{"compound": "aluminium niobate (AlNbO4)", "space_group": "I-4m2", "method": "SCAN", "volume [Å³/atom]": 11.3}
{"compound": "MgCuO2", "space_group": "Cmme", "method": "PBEsol+U", "density of states within about 0.2 eV of the Fermi level [states/eV per atom]": 0.248}